PBEsol gives neutral H_i in CdKFCl2 (P21/m) (calculated in a cell of 30 atoms) a total magnetization of the cell of 1 Bohr magnetons and a highest spin magnetic moment among all atomic sites of 0.297 Bohr magnetons.
optB88-vdW gives W_Al in zinc blende AlP (1 out of 27) (remark: doubtful: the moment doesn't fit the electron count, so bands are partly filled on this k-mesh) a total magnetization of the cell of 1.749 Bohr magnetons and a highest spin magnetic moment among all atomic sites of 0.931 Bohr magnetons.
PBEsol predicts that Nd_La in rhombohedral GaLaO3 (R-3c) (with 25% neodymium) has a total magnetization of the cell of 3 Bohr magnetons and a highest spin magnetic moment among all atomic sites of 2.894 Bohr magnetons.
PBEsol predicts that a neutral H interstitial in RbBeCl3 (C2/m) (30-atom cell) has a total magnetization of the cell of 1 Bohr magnetons and a highest spin magnetic moment among all atomic sites of 0.680 Bohr magnetons.
LDA gives Sn_Ag in chalcopyrite AlAgS2 (I-42d) (1 out of 8) (remark: doubtful) a total magnetization of the cell of 0.299 Bohr magnetons and a highest spin magnetic moment among all atomic sites of 0.163 Bohr magnetons.
PBEsol predicts that Y substituting for Zr (site 4 of 4) in Sr4Zr4O11 (P1) (1 in 8) (remark: doubtful: the cell isn't fully relaxed) has a total magnetization of the cell of 0.555 Bohr magnetons and a highest spin magnetic moment among all atomic sites of 0.033 Bohr magnetons.
HLE16 gives neutral V_P (site 6 of 7) in Ga8P7As (P3m1) (calculated in a cell of 48 atoms) a total magnetization of the cell of 1.001 Bohr magnetons and a highest spin magnetic moment among all atomic sites of 0.176 Bohr magnetons.
vdW-DF2 gives a neutral manganese-on-yttrium antisite in Y<sub>2</sub>CrMnO<sub>6</sub> (yttrium chromium manganese oxide) (No. 14) (cell size N<sub>atoms</sub> = 40) (remark: not the ground state; doubtful: the moment doesn't fit the electron count, so bands are partly filled on this k-mesh) a total magnetization of the cell of 30.75 Bohr magnetons and a highest spin magnetic moment among all atomic sites of 4.407 Bohr magnetons.
r2SCAN+rVV10 gives Ni substituting for In in chalcopyrite CuInS2 (I-42d) (1 in 10) a total magnetization of the cell of 2.952 Bohr magnetons and a highest spin magnetic moment among all atomic sites of 1.332 Bohr magnetons.
AM05 gives Co_Ni in Ni2Mg (Fd-3m) (1 out of 16) (remark: doubtful) a total magnetization of the cell of 2.11 Bohr magnetons.
SCAN+rVV10 gives Mn_Co in SnZnCoRh (F-43m) (with 25% manganese) (remark: doubtful) a total magnetization of the cell of 8.301 Bohr magnetons.
PBEsol gives Pt_Hg in zinc blende HgSe (1 out of 16) (remark: doubtful: the moment doesn't fit the electron count, so bands are partly filled on this k-mesh) a total magnetization of the cell of 0.513 Bohr magnetons and a highest spin magnetic moment among all atomic sites of 0.151 Bohr magnetons.
PBEsol+SOC gives Mo substituting for Mg in MgC2 (P42/mnm) (1 in 16) a total magnetization of the cell of 1.997 Bohr magnetons, a highest spin magnetic moment among all atomic sites of 1.451 Bohr magnetons and a max. abs. orbital moment on a single atom of 0.011 Bohr magnetons.
r2SCAN+D3(BJ)-ATM predicts that C_N in H6AsNO4 (I-42d) (1 out of 4) has a total magnetization of the cell of 1 Bohr magnetons.
TASK predicts that neutral V_Mn in MnB2GeO6 (R-3) (calculated in a cell of 40 atoms) has a total magnetization of the cell of 13 Bohr magnetons and a highest spin magnetic moment among all atomic sites of 4.253 Bohr magnetons.
PBEsol predicts that Bi_Hg (site 2 of 2) in ZnHgMgS3 (P3m1) (1 out of 8) (remark: doubtful: the moment doesn't fit the electron count, so bands are partly filled on this k-mesh) has a total magnetization of the cell of 0.539 Bohr magnetons and a highest spin magnetic moment among all atomic sites of 0.035 Bohr magnetons.